Relaxed structures from a DFT study of Mn at the coincidence interface of Mo(110) with N-terminated TiN(111)

They can include metastable forms and reference structures, such as a clean host or a free molecule. Learned potentials proposed many of the starting structures, and made any amorphous part.

A periodic cell (MnMo82N52Ti39, net moment 2.8 μB), relaxed in r2SCAN with the first 40 atoms held:
174
Lattice="7.2762 2.5725 0 -1.819 12.8626 0 -0.2757 -3.5504 21.373" pbc="T T T"
Ti 0.015 -1.74 17.378
Ti 2.944 -1.738 17.407
Ti 1.447 0.794 17.412
Ti 4.363 0.821 17.388
Ti 2.827 3.326 17.446
Ti 5.783 3.336 17.439
Ti 4.052 11.103 17.44
Ti -0.108 3.313 17.484
Ti 4.223 5.902 17.507
Ti -0.28 8.522 17.497
Ti 1.272 5.947 17.57
Ti 2.655 8.497 17.606
Ti 5.615 8.504 17.551
N -0.018 -0.075 18.58
N 2.939 -0.001 18.638
N 1.364 2.379 18.619
N 4.292 2.438 18.578
N 1.493 -2.5 18.743
N 5.896 0.07 18.739
N 2.763 4.922 18.721
N 5.657 4.893 18.734
N -0.099 4.889 18.769
N 4.308 7.502 18.804
N 2.532 10.395 18.79
N 5.403 10.395 18.83
N 1.118 7.726 18.938
Mo 1.327 3.854 20.045
Mo 0.167 -1.526 20.117
Mo 2.932 -1.48 20.129
Mo 4.039 3.883 20.07
Mo 5.771 6.43 20.092
Mo 2.882 6.502 20.074
Mo -0.609 1.146 20.228
Mo 2.06 1.147 20.243
Mo 4.737 1.131 20.185
Mo -0.511 8.806 20.2
Mo 3.935 11.397 20.162
Mo 0.17 6.25 20.304
Mo 4.79 8.903 20.287
Mo 2.164 9.014 20.381
Mo 1.466 3.444 1.007
Mo 6.902 3.447 1.047
Mo 4.181 3.451 1.038
Mo 5.999 6.04 0.969
Mo 0.531 6.062 1.01
Mo 3.252 6.06 0.971
Mo 2.37 8.623 1.02
Mo 5.08 8.641 1.018
Mo 2.339 0.894 1.08
Mo -0.378 8.596 1.103
Mo -1.287 11.189 1.12
Mo 1.446 11.17 1.126
Mo 4.176 11.162 1.113
Mo 3.267 13.777 1.147
Mo 0.505 2.197 3.286
Mo 3.232 2.19 3.294
Mo 5.97 2.189 3.301
Mo -0.36 4.755 3.257
Mo 2.354 4.762 3.252
Mo 5.067 4.763 3.269
Mo 1.469 7.319 3.285
Mo 4.196 7.326 3.261
Mo 0.54 9.879 3.328
Mo 3.272 9.887 3.306
Mo 6.007 9.885 3.296
Mo -0.397 12.469 3.307
Mo 2.336 12.467 3.324
Mo 5.077 12.46 3.336
Mo 2.336 0.892 5.508
Mo 1.445 3.483 5.491
Mo 4.171 3.482 5.48
Mo 6.892 3.476 5.499
Mo 0.547 6.037 5.505
Mo 3.275 6.044 5.51
Mo 5.981 6.065 5.535
Mo -0.383 8.6 5.525
Mo 2.372 8.592 5.529
Mo 5.095 8.614 5.498
Mo -1.309 11.168 5.51
Mo 1.419 11.168 5.515
Mo 4.156 11.168 5.519
Mo 3.244 13.741 5.51
Mo 1.361 -0.435 7.725
Mo 5.934 2.145 7.703
Mo 0.57 2.216 7.735
Mo 3.243 2.177 7.698
Mo -0.279 4.798 7.728
Mo 2.462 4.838 7.72
Mo 1.474 7.348 7.741
Mo 2.27 12.426 7.748
Mo 5.161 4.783 7.752
Mo -1.285 7.279 7.757
Mn 4.221 7.38 7.755
Mo 0.487 9.852 7.768
Mo 3.232 9.888 7.757
Mo 5.016 12.42 7.761
Mo 4.568 0.779 10.041
Mo 4.181 5.878 10.046
Mo 2.695 8.434 10.014
Mo -0.218 8.451 10.036
Mo 4.188 11.018 10.027
Mo -1.594 11.057 10.012
Mo 1.29 11.056 10.029
Mo 1.599 0.756 10.058
Mo -0.155 3.319 10.067
Mo 2.827 3.296 10.055
Mo 5.861 3.299 10.068
Mo 1.251 5.878 10.06
Mo 5.583 8.445 10.057
N 3.049 -0.063 11.289
N 0.08 -0.049 11.284
N 1.367 2.532 11.318
N 4.352 2.545 11.291
N -0.205 5.061 11.348
N 2.745 5.073 11.336
N 5.675 5.091 11.327
N 1.241 7.612 11.337
N -0.198 10.187 11.312
N 2.703 10.164 11.317
N 5.607 10.168 11.34
N 4.171 12.773 11.289
N 4.142 7.616 11.356
Ti 1.524 -0.924 12.517
Ti 2.899 1.674 12.524
Ti 5.852 1.652 12.506
Ti 2.646 11.917 12.528
Ti -0.057 1.675 12.556
Ti 1.319 4.23 12.588
Ti 4.263 4.243 12.574
Ti -0.2 6.768 12.609
Ti 2.727 6.782 12.608
Ti 5.652 6.787 12.599
Ti -1.702 9.338 12.566
Ti 1.228 9.336 12.588
Ti 4.15 9.334 12.602
N 0.067 -1.796 13.728
N 1.458 0.782 13.717
N 4.402 0.782 13.715
N 5.781 3.354 13.729
N 1.182 11.059 13.749
N -0.118 3.362 13.781
N 2.828 3.357 13.755
N 1.275 5.929 13.81
N 4.213 5.932 13.803
N -0.232 8.48 13.795
N 2.691 8.484 13.812
N 5.619 8.493 13.815
N 4.112 11.054 13.772
Ti 0.007 -0.082 14.973
Ti 2.951 -0.089 14.977
Ti 5.879 -0.093 14.998
Ti 1.384 2.478 14.982
Ti 4.338 2.494 14.979
Ti 2.766 5.048 15.031
Ti 5.714 5.051 15.003
Ti -0.281 10.196 15.02
Ti -0.17 5.048 15.066
Ti 1.24 7.626 15.097
Ti 4.168 7.628 15.09
Ti 2.656 10.195 15.05
Ti 5.591 10.201 15.068
N 1.485 -0.925 16.182
N 4.419 -0.925 16.212
N -0.064 1.63 16.207
N 2.883 1.638 16.18
N 5.822 1.645 16.174
N 4.27 4.202 16.237
N -1.74 9.357 16.248
N 1.32 4.204 16.282
N -0.209 6.769 16.338
N 2.722 6.771 16.341
N 5.661 6.769 16.306
N 1.204 9.347 16.3
N 4.126 9.341 16.335

A periodic cell (MnMo82N52Ti39, net moment 3 μB), relaxed in r2SCAN with the first 40 atoms held:
174
Lattice="7.2762 2.5725 0 -1.819 12.8626 0 -0.2757 -3.5504 21.373" pbc="T T T"
Ti 0.015 -1.74 17.378
Ti 2.944 -1.738 17.407
Ti 1.447 0.794 17.412
Ti 4.363 0.821 17.388
Ti 2.827 3.326 17.446
Ti 5.783 3.336 17.439
Ti 4.052 11.103 17.44
Ti -0.108 3.313 17.484
Ti 4.223 5.902 17.507
Ti -0.28 8.522 17.497
Ti 1.272 5.947 17.57
Ti 2.655 8.497 17.606
Ti 5.615 8.504 17.551
N -0.018 -0.075 18.58
N 2.939 -0.001 18.638
N 1.364 2.379 18.619
N 4.292 2.438 18.578
N 1.493 -2.5 18.743
N 5.896 0.07 18.739
N 2.763 4.922 18.721
N 5.657 4.893 18.734
N -0.099 4.889 18.769
N 4.308 7.502 18.804
N 2.532 10.395 18.79
N 5.403 10.395 18.83
N 1.118 7.726 18.938
Mo 1.327 3.854 20.045
Mo 0.167 -1.526 20.117
Mo 2.932 -1.48 20.129
Mo 4.039 3.883 20.07
Mo 5.771 6.43 20.092
Mo 2.882 6.502 20.074
Mo -0.609 1.146 20.228
Mo 2.06 1.147 20.243
Mo 4.737 1.131 20.185
Mo -0.511 8.806 20.2
Mo 3.935 11.397 20.162
Mo 0.17 6.25 20.304
Mo 4.79 8.903 20.287
Mo 2.164 9.014 20.381
Mo 1.458 3.44 1.007
Mo 4.172 3.445 1.041
Mo 5.991 6.037 0.969
Mo 0.522 6.058 1.009
Mo 3.244 6.057 0.968
Mo 2.362 8.62 1.021
Mo 5.072 8.64 1.014
Mo 2.333 0.889 1.079
Mo 6.895 3.444 1.05
Mo -0.387 8.594 1.103
Mo -1.298 11.188 1.122
Mo 1.437 11.166 1.127
Mo 4.167 11.163 1.112
Mo 3.257 13.773 1.147
Mo 0.489 2.181 3.274
Mo 3.213 2.181 3.296
Mo 5.953 2.181 3.305
Mo -0.383 4.746 3.254
Mo 2.333 4.751 3.253
Mo 5.043 4.753 3.267
Mo 1.452 7.311 3.281
Mo 4.179 7.313 3.266
Mo 0.521 9.879 3.323
Mo 3.259 9.88 3.306
Mo 5.991 9.879 3.297
Mo -0.412 12.462 3.31
Mo 2.315 12.466 3.333
Mo 5.059 12.456 3.336
Mo 2.282 0.894 5.535
Mo 6.846 3.45 5.491
Mo 1.416 3.47 5.495
Mo 4.136 3.466 5.485
Mo 0.518 6.028 5.501
Mo 3.243 6.031 5.5
Mo 5.991 6.019 5.518
Mo -0.401 8.591 5.522
Mo 2.334 8.595 5.509
Mo 5.062 8.596 5.5
Mo -1.332 11.158 5.516
Mo 1.405 11.156 5.518
Mo 4.136 11.161 5.524
Mo 3.216 13.731 5.515
Mo 1.347 -0.469 7.719
Mn 0.51 2.139 7.721
Mo 3.227 2.155 7.705
Mo 5.902 2.159 7.713
Mo -0.353 4.783 7.721
Mo 2.356 4.75 7.73
Mo 5.04 4.778 7.742
Mo 1.466 7.326 7.74
Mo 4.201 7.341 7.722
Mo -1.28 7.316 7.754
Mo 0.484 9.851 7.77
Mo 3.244 9.865 7.766
Mo 2.247 12.422 7.752
Mo 4.995 12.417 7.766
Mo 1.637 0.794 10.019
Mo 4.572 0.766 10.041
Mo -0.136 3.35 10.041
Mo -0.213 8.445 10.04
Mo 2.674 8.438 10.041
Mo 4.183 11.031 10.032
Mo -1.598 11.059 10.015
Mo 1.3 11.051 10.027
Mo 2.888 3.287 10.072
Mo 5.898 3.32 10.064
Mo 1.254 5.864 10.069
Mo 4.202 5.883 10.072
Mo 5.574 8.435 10.051
N 3.045 -0.062 11.287
N 0.11 -0.042 11.272
N 1.386 2.544 11.304
N 4.399 2.54 11.294
N -0.203 5.063 11.346
N 2.752 5.08 11.344
N 5.707 5.099 11.322
N -0.194 10.192 11.311
N 2.707 10.172 11.328
N 5.609 10.169 11.341
N 4.18 12.778 11.298
N 1.233 7.605 11.352
N 4.143 7.621 11.353
Ti 1.535 -0.919 12.512
Ti -0.039 1.675 12.539
Ti 2.911 1.679 12.522
Ti 5.867 1.657 12.515
Ti 2.655 11.921 12.531
Ti 1.33 4.231 12.582
Ti 4.276 4.247 12.573
Ti -0.196 6.768 12.621
Ti 2.73 6.784 12.613
Ti 5.667 6.783 12.599
Ti -1.694 9.337 12.568
Ti 1.232 9.339 12.592
Ti 4.157 9.339 12.605
N 0.076 -1.794 13.729
N 1.469 0.786 13.715
N 4.409 0.785 13.714
N 5.795 3.36 13.727
N -0.109 3.362 13.779
N 2.839 3.36 13.752
N 1.281 5.927 13.813
N 4.22 5.935 13.802
N -0.228 8.482 13.797
N 2.695 8.486 13.816
N 5.623 8.492 13.817
N 1.189 11.063 13.75
N 4.117 11.056 13.775
Ti 0.014 -0.077 14.973
Ti 2.956 -0.087 14.979
Ti 5.883 -0.09 14.996
Ti 1.391 2.48 14.98
Ti 4.347 2.495 14.978
Ti 2.773 5.049 15.03
Ti 5.721 5.05 15.003
Ti -0.28 10.2 15.02
Ti 2.658 10.196 15.05
Ti -0.166 5.051 15.069
Ti 1.243 7.627 15.098
Ti 4.173 7.629 15.091
Ti 5.593 10.203 15.072
N 1.488 -0.924 16.183
N 4.423 -0.925 16.213
N -0.06 1.632 16.207
N 2.886 1.64 16.179
N 5.827 1.646 16.173
N 4.273 4.203 16.237
N -1.738 9.358 16.249
N 1.322 4.204 16.281
N -0.208 6.77 16.34
N 2.724 6.771 16.341
N 5.664 6.769 16.306
N 1.206 9.348 16.301
N 4.126 9.342 16.336

A periodic cell (MnMo82N52Ti39, net moment 3.3 μB), relaxed in r2SCAN with the first 40 atoms held:
174
Lattice="7.2762 2.5725 0 -1.819 12.8626 0 -0.2757 -3.5504 21.373" pbc="T T T"
Ti 0.015 -1.74 17.378
Ti 2.944 -1.738 17.407
Ti 1.447 0.794 17.412
Ti 4.363 0.821 17.388
Ti 2.827 3.326 17.446
Ti 5.783 3.336 17.439
Ti 4.052 11.103 17.44
Ti -0.108 3.313 17.484
Ti 4.223 5.902 17.507
Ti -0.28 8.522 17.497
Ti 1.272 5.947 17.57
Ti 2.655 8.497 17.606
Ti 5.615 8.504 17.551
N -0.018 -0.075 18.58
N 2.939 -0.001 18.638
N 1.364 2.379 18.619
N 4.292 2.438 18.578
N 1.493 -2.5 18.743
N 5.896 0.07 18.739
N 2.763 4.922 18.721
N 5.657 4.893 18.734
N -0.099 4.889 18.769
N 4.308 7.502 18.804
N 2.532 10.395 18.79
N 5.403 10.395 18.83
N 1.118 7.726 18.938
Mo 1.327 3.854 20.045
Mo 0.167 -1.526 20.117
Mo 2.932 -1.48 20.129
Mo 4.039 3.883 20.07
Mo 5.771 6.43 20.092
Mo 2.882 6.502 20.074
Mo -0.609 1.146 20.228
Mo 2.06 1.147 20.243
Mo 4.737 1.131 20.185
Mo -0.511 8.806 20.2
Mo 3.935 11.397 20.162
Mo 0.17 6.25 20.304
Mo 4.79 8.903 20.287
Mo 2.164 9.014 20.381
Mo 1.472 3.442 1.008
Mo 4.186 3.446 1.035
Mo 6.911 3.442 1.048
Mo 6.004 6.037 0.968
Mo 0.536 6.06 1.006
Mo 3.258 6.058 0.969
Mo 2.375 8.621 1.02
Mo 5.085 8.64 1.016
Mo 2.346 0.889 1.079
Mo -0.373 8.595 1.103
Mo -1.281 11.186 1.12
Mo 1.454 11.166 1.129
Mo 4.184 11.16 1.11
Mo 3.274 13.771 1.148
Mo 0.519 2.185 3.276
Mo 3.243 2.183 3.292
Mo 5.982 2.182 3.302
Mo -0.353 4.753 3.254
Mo 2.365 4.756 3.252
Mo 5.077 4.755 3.266
Mo 1.481 7.317 3.281
Mo 4.204 7.322 3.259
Mo 0.549 9.88 3.326
Mo 3.286 9.883 3.312
Mo 6.021 9.883 3.299
Mo -0.382 12.461 3.311
Mo 2.35 12.463 3.323
Mo 5.088 12.457 3.337
Mo 2.352 0.885 5.509
Mo 1.457 3.473 5.487
Mo 4.183 3.474 5.48
Mo 6.907 3.463 5.497
Mo 0.563 6.034 5.5
Mo 3.287 6.043 5.504
Mo 6.014 6.041 5.5
Mo -0.365 8.595 5.528
Mo 2.373 8.594 5.516
Mo 5.109 8.606 5.508
Mo -1.293 11.159 5.52
Mo 1.437 11.156 5.53
Mo 4.176 11.165 5.529
Mo 3.256 13.734 5.513
Mo 1.379 -0.444 7.732
Mo 5.947 2.148 7.706
Mo 0.576 2.2 7.733
Mo 3.257 2.17 7.702
Mo -0.286 4.794 7.722
Mo 2.445 4.797 7.718
Mo 5.156 4.787 7.731
Mo 4.253 7.35 7.729
Mo 2.292 12.417 7.748
Mo -1.226 7.308 7.764
Mo 1.508 7.337 7.752
Mo 0.519 9.85 7.784
Mo 3.283 9.865 7.776
Mo 5.033 12.42 7.775
Mo 4.556 0.77 10.043
Mo 5.547 8.431 10.047
Mo 4.175 11.041 10.039
Mo -1.6 11.072 10.045
Mo 1.318 11.073 10.013
Mo 1.574 0.755 10.063
Mo -0.167 3.312 10.062
Mo 2.819 3.305 10.06
Mo 5.84 3.307 10.066
Mo 1.23 5.87 10.063
Mo 4.165 5.883 10.06
Mo 2.672 8.444 10.052
Mn -0.238 8.459 10.06
N 3.035 -0.054 11.295
N 0.058 -0.034 11.292
N 1.353 2.538 11.316
N 4.344 2.542 11.297
N -0.223 5.058 11.343
N 2.728 5.069 11.344
N 5.669 5.095 11.336
N -0.2 10.203 11.327
N 2.696 10.182 11.329
N 5.606 10.181 11.345
N 4.154 12.784 11.299
N 1.221 7.611 11.355
N 4.141 7.611 11.358
Ti 1.514 -0.917 12.506
Ti 2.89 1.679 12.536
Ti 5.845 1.662 12.521
Ti 2.635 11.927 12.542
Ti -0.067 1.683 12.56
Ti 1.307 4.232 12.592
Ti 4.254 4.247 12.576
Ti -0.206 6.791 12.575
Ti 2.719 6.787 12.591
Ti 5.651 6.791 12.615
Ti -1.714 9.336 12.557
Ti 1.195 9.342 12.56
Ti 4.139 9.343 12.59
N 0.064 -1.792 13.728
N 1.452 0.793 13.728
N 4.395 0.785 13.72
N 5.774 3.358 13.735
N -0.125 3.367 13.788
N 2.821 3.364 13.759
N 1.269 5.935 13.807
N 4.209 5.933 13.81
N -0.24 8.484 13.796
N 2.679 8.482 13.811
N 5.609 8.5 13.811
N 1.175 11.065 13.752
N 4.105 11.053 13.773
Ti 0.005 -0.076 14.975
Ti 2.946 -0.085 14.982
Ti 5.877 -0.093 14.996
Ti 1.376 2.488 14.987
Ti 4.333 2.494 14.981
Ti 2.764 5.051 15.032
Ti 5.713 5.051 15.009
Ti -0.284 10.202 15.022
Ti 2.652 10.192 15.044
Ti -0.177 5.054 15.066
Ti 1.237 7.626 15.101
Ti 4.16 7.626 15.092
Ti 5.586 10.199 15.071
N 1.482 -0.924 16.183
N 4.417 -0.925 16.213
N -0.065 1.631 16.211
N 2.879 1.641 16.182
N 5.821 1.645 16.175
N 4.268 4.203 16.24
N -1.741 9.357 16.247
N 1.317 4.209 16.284
N -0.213 6.771 16.339
N 2.72 6.771 16.341
N 5.66 6.771 16.307
N 1.202 9.349 16.299
N 4.122 9.341 16.334

A periodic cell (MnMo82N52Ti39, net moment 3.5 μB), relaxed in r2SCAN with the first 40 atoms held:
174
Lattice="7.2762 2.5725 0 -1.819 12.8626 0 -0.2757 -3.5504 21.373" pbc="T T T"
Ti 0.015 -1.74 17.378
Ti 2.944 -1.738 17.407
Ti 1.447 0.794 17.412
Ti 4.363 0.821 17.388
Ti 2.827 3.326 17.446
Ti 5.783 3.336 17.439
Ti 4.052 11.103 17.44
Ti -0.108 3.313 17.484
Ti 4.223 5.902 17.507
Ti -0.28 8.522 17.497
Ti 1.272 5.947 17.57
Ti 2.655 8.497 17.606
Ti 5.615 8.504 17.551
N -0.018 -0.075 18.58
N 2.939 -0.001 18.638
N 1.364 2.379 18.619
N 4.292 2.438 18.578
N 1.493 -2.5 18.743
N 5.896 0.07 18.739
N 2.763 4.922 18.721
N 5.657 4.893 18.734
N -0.099 4.889 18.769
N 4.308 7.502 18.804
N 2.532 10.395 18.79
N 5.403 10.395 18.83
N 1.118 7.726 18.938
Mo 1.327 3.854 20.045
Mo 0.167 -1.526 20.117
Mo 2.932 -1.48 20.129
Mo 4.039 3.883 20.07
Mo 5.771 6.43 20.092
Mo 2.882 6.502 20.074
Mo -0.609 1.146 20.228
Mo 2.06 1.147 20.243
Mo 4.737 1.131 20.185
Mo -0.511 8.806 20.2
Mo 3.935 11.397 20.162
Mo 0.17 6.25 20.304
Mo 4.79 8.903 20.287
Mo 2.164 9.014 20.381
Mo 1.468 3.441 1.008
Mo 4.181 3.444 1.038
Mo 6.905 3.442 1.05
Mo 6 6.036 0.969
Mo 0.533 6.058 1.006
Mo 3.253 6.055 0.969
Mo 2.371 8.62 1.02
Mo 5.081 8.639 1.016
Mo 2.341 0.889 1.081
Mo -0.376 8.592 1.102
Mo -1.288 11.186 1.119
Mo 1.447 11.167 1.129
Mo 4.179 11.162 1.112
Mo 3.267 13.773 1.148
Mo 0.509 2.181 3.28
Mo 3.231 2.179 3.296
Mo 5.973 2.18 3.308
Mo -0.36 4.749 3.256
Mo 2.356 4.751 3.258
Mo 5.066 4.752 3.268
Mo 1.473 7.314 3.281
Mo 4.196 7.319 3.261
Mo 0.537 9.881 3.325
Mo 3.276 9.88 3.307
Mo 6.011 9.879 3.296
Mo -0.394 12.461 3.315
Mo 2.338 12.462 3.326
Mo 5.077 12.454 3.334
Mo 2.335 0.877 5.519
Mo 1.442 3.464 5.495
Mo 4.165 3.465 5.493
Mo 6.886 3.462 5.502
Mo 0.544 6.031 5.5
Mo 3.272 6.031 5.505
Mo 6 6.032 5.5
Mo -0.375 8.592 5.522
Mo 2.361 8.596 5.511
Mo 5.092 8.599 5.502
Mo -1.301 11.165 5.527
Mo 1.43 11.155 5.522
Mo 4.165 11.162 5.522
Mo 3.241 13.734 5.514
Mo 1.372 -0.455 7.727
Mo 3.215 2.146 7.73
Mo 5.929 2.135 7.717
Mo -0.306 4.789 7.717
Mo 2.419 4.796 7.722
Mo 5.129 4.779 7.741
Mo 1.499 7.334 7.742
Mo 4.242 7.348 7.73
Mo 0.538 2.169 7.753
Mo -1.246 7.313 7.76
Mo 0.512 9.861 7.777
Mo 3.275 9.861 7.771
Mo 2.282 12.411 7.75
Mo 5.027 12.414 7.764
Mn 1.576 0.841 10.041
Mo -0.217 8.449 10.035
Mo 2.675 8.447 10.044
Mo -1.612 11.038 10.014
Mo 4.196 11.047 10.036
Mo 1.299 11.065 10.041
Mo 4.543 0.762 10.053
Mo -0.157 3.324 10.069
Mo 2.856 3.332 10.063
Mo 5.882 3.295 10.078
Mo 1.223 5.882 10.062
Mo 4.16 5.872 10.064
Mo 5.583 8.436 10.053
N 0.087 -0.053 11.29
N 3.004 -0.041 11.287
N 1.384 2.538 11.323
N 4.359 2.55 11.284
N 5.674 5.098 11.331
N -0.201 10.193 11.313
N 2.704 10.174 11.325
N 5.608 10.172 11.342
N 4.154 12.783 11.302
N -0.209 5.068 11.36
N 2.723 5.091 11.354
N 1.229 7.612 11.352
N 4.142 7.617 11.354
Ti 1.519 -0.901 12.494
Ti -0.048 1.662 12.525
Ti 2.9 1.662 12.512
Ti 5.839 1.661 12.498
Ti 2.646 11.919 12.503
Ti 1.32 4.229 12.576
Ti 4.265 4.246 12.579
Ti -0.199 6.771 12.621
Ti 2.727 6.785 12.618
Ti 5.655 6.786 12.607
Ti -1.708 9.345 12.565
Ti 1.223 9.342 12.598
Ti 4.148 9.345 12.603
N 0.062 -1.792 13.726
N 1.456 0.787 13.721
N 4.393 0.777 13.721
N 5.78 3.355 13.726
N 1.181 11.067 13.746
N -0.117 3.363 13.78
N 2.826 3.359 13.754
N 1.274 5.936 13.82
N 4.212 5.934 13.805
N -0.236 8.488 13.798
N 2.689 8.489 13.815
N 5.616 8.496 13.818
N 4.117 11.056 13.78
Ti 0.003 -0.08 14.975
Ti 2.948 -0.089 14.982
Ti 5.872 -0.09 14.991
Ti 1.382 2.482 14.983
Ti 4.334 2.493 14.978
Ti 5.713 5.048 15
Ti 2.766 5.051 15.031
Ti -0.283 10.204 15.02
Ti 2.657 10.2 15.045
Ti -0.171 5.057 15.073
Ti 1.24 7.633 15.104
Ti 4.168 7.63 15.09
Ti 5.596 10.203 15.077
N 1.482 -0.923 16.183
N 4.418 -0.924 16.213
N -0.065 1.631 16.207
N 2.88 1.639 16.18
N 5.821 1.645 16.172
N 4.269 4.203 16.238
N -1.742 9.36 16.247
N 1.32 4.205 16.282
N -0.207 6.771 16.342
N 2.723 6.773 16.343
N 5.662 6.768 16.306
N 4.126 9.343 16.336
N 1.204 9.352 16.302

A slab (MnMo83N52Ti39, net moment 4.9 μB), relaxed in r2SCAN with the first 40 atoms held:
175
Lattice="7.2762 2.5725 0 -1.819 12.8626 0 0 0 32.88" pbc="T T F"
Ti 1.447 0.794 12.41
Ti 2.827 3.326 12.444
Ti 5.783 3.336 12.438
Ti 1.125 11.125 12.406
Ti 4.052 11.103 12.439
Ti 2.544 13.684 12.387
Ti 5.472 13.695 12.376
Ti -0.108 3.313 12.483
Ti 4.223 5.902 12.506
Ti -0.28 8.522 12.495
Ti 5.615 8.504 12.55
Ti 1.272 5.947 12.568
Ti 2.655 8.497 12.605
N 1.364 2.379 13.618
N 4.292 2.438 13.577
N 1.12 12.862 13.637
N 5.439 15.36 13.578
N 2.763 4.922 13.72
N 5.657 4.893 13.733
N -0.326 10.363 13.742
N 4.077 12.933 13.737
N -0.099 4.889 13.768
N 4.308 7.502 13.803
N 2.532 10.395 13.789
N 5.403 10.395 13.829
N 1.118 7.726 13.937
Mo 1.327 3.854 15.044
Mo 4.039 3.883 15.068
Mo 5.771 6.43 15.09
Mo 2.882 6.502 15.072
Mo 1.113 11.383 15.127
Mo 5.624 13.909 15.115
Mo 2.06 1.147 15.241
Mo 6.667 3.719 15.226
Mo -0.511 8.806 15.199
Mo 3.935 11.397 15.161
Mo 2.918 13.994 15.183
Mo 0.17 6.25 15.302
Mo 4.79 8.903 15.285
Mo 2.164 9.014 15.379
Mn 4.203 5.973 5.349
N 1.357 2.534 6.508
N 4.302 2.529 6.534
N 2.818 5.124 6.514
N 5.641 5.141 6.488
N 4.177 7.58 6.539
N -0.301 10.197 6.531
N 2.645 10.186 6.547
N 1.092 12.784 6.5
N 4.035 12.776 6.512
N 5.419 15.383 6.495
N -0.171 5.077 6.601
N 1.252 7.627 6.61
N 5.572 10.187 6.564
Ti -0.107 1.637 7.28
Ti 2.826 1.611 7.299
Ti 1.32 4.211 7.345
Ti -0.387 11.916 7.293
Ti 2.559 11.914 7.311
Ti 5.497 11.918 7.334
Ti 3.962 14.476 7.301
Ti 4.248 4.142 7.447
Ti -0.24 6.8 7.417
Ti 1.158 9.366 7.372
Ti 4.103 9.354 7.368
Ti 2.655 6.824 7.52
Ti 5.703 6.825 7.514
N 1.424 0.807 8.779
N -0.114 3.377 8.848
N 2.817 3.39 8.829
N 5.763 3.391 8.798
N 4.091 11.045 8.847
N 1.156 11.053 8.825
N 2.55 13.646 8.79
N 5.489 13.64 8.798
N 1.3 5.935 8.903
N 4.224 5.943 8.927
N -0.248 8.484 8.881
N 2.702 8.486 8.896
N 5.627 8.493 8.896
Ti 1.374 2.48 9.964
Ti 4.323 2.474 9.982
Ti 5.71 5.064 10.019
Ti -0.311 10.204 9.994
Ti 2.639 10.193 10.027
Ti 1.103 12.773 9.959
Ti 4.03 12.771 9.97
Ti 5.434 15.353 9.956
Ti -0.149 5.084 10.099
Ti 2.769 5.07 10.051
Ti 1.241 7.642 10.123
Ti 4.181 7.644 10.127
Ti 5.587 10.203 10.062
N -0.061 1.633 11.2
N 2.872 1.637 11.175
N 4.275 4.201 11.237
N -0.347 11.935 11.173
N 2.586 11.935 11.203
N 5.524 11.936 11.24
N 3.995 14.502 11.17
N 1.33 4.203 11.281
N -0.215 6.786 11.342
N 2.728 6.779 11.348
N 5.676 6.775 11.311
N 1.191 9.364 11.296
N 4.117 9.359 11.334
Mo 2.982 2.507 17.337
Mo 5.729 2.489 17.34
Mo 0.259 2.512 17.375
Mo 2.1 5.075 17.388
Mo 4.808 5.092 17.383
Mo -0.623 12.756 17.374
Mo 2.095 12.764 17.407
Mo 4.816 12.763 17.417
Mo -0.645 5.049 17.468
Mo 1.177 7.624 17.494
Mo 3.909 7.62 17.484
Mo 0.256 10.208 17.453
Mo 3.001 10.23 17.519
Mo 5.72 10.216 17.492
Mo 2.085 1.209 19.626
Mo 1.202 3.774 19.637
Mo 3.924 3.777 19.625
Mo 6.643 3.779 19.618
Mo 2.978 14.072 19.646
Mo 0.276 6.339 19.682
Mo 3.01 6.343 19.664
Mo 5.741 6.338 19.655
Mo -0.658 8.918 19.677
Mo 2.08 8.923 19.695
Mo 4.818 8.913 19.697
Mo -1.578 11.504 19.652
Mo 1.147 11.501 19.662
Mo 3.884 11.504 19.678
Mo 0.262 2.487 21.861
Mo 2.985 2.492 21.877
Mo 5.711 2.486 21.882
Mo 2.095 5.05 21.887
Mo -0.635 5.059 21.89
Mo 4.816 5.059 21.865
Mo 1.183 7.632 21.895
Mo 3.912 7.631 21.897
Mo 0.269 10.222 21.883
Mo 2.997 10.212 21.888
Mo 5.725 10.22 21.902
Mo -0.651 12.791 21.865
Mo 2.087 12.808 21.882
Mo 4.817 12.794 21.886
Mo 2.107 1.191 24.102
Mo 1.195 3.781 24.11
Mo 3.94 3.767 24.126
Mo 6.643 3.794 24.051
Mo 0.271 6.35 24.139
Mo 5.747 6.35 24.149
Mo 3.006 6.35 24.139
Mo -0.659 8.92 24.116
Mo 4.811 8.92 24.144
Mo -1.575 11.529 24.121
Mo 1.161 11.49 24.061
Mo 3.868 11.515 24.133
Mo 2.995 14.073 24.146
Mo 2.068 8.924 24.155
Mo 0.359 2.438 26.23
Mo 3.069 2.576 26.187
Mo 2.115 5.068 26.235
Mo 4.88 5.056 26.211
Mo 2.931 10.221 26.214
Mo 5.697 10.205 26.235
Mo 0.17 10.259 26.235
Mo 4.744 12.688 26.2
Mo -0.63 5.054 26.259
Mo 1.173 7.646 26.258
Mo 3.911 7.636 26.258
Mo 0.598 12.759 26.401
Mo 5.362 15.381 26.406
